DFT results

PBEsol on HSE06 geometries predicts that Pt at a substitutional site (Pt_Si) in elemental silicon (Si) (charge +1, spin 1/2, about C3v symmetry, nucleus: Pt with 4 Si at 2.36 to 2.37 Å, part of the defect, 2.37 Å from the atom with the most spin) (remark: transition-metal guests' couplings missed their lab check; the orbital term is left out, and may be large) has a ¹⁹⁵Pt dipolar hyperfine constant A_dip (A∥ = A_iso + 2A_dip) of 214 MHz.